First-principles data

compound	space group	case	method	static dielectric constant ε0
delafossite CuO2Sc	R-3m, no. 166	applied [11-20]–[1-100] shear of +0.75%	DFT-PBEsol	13.5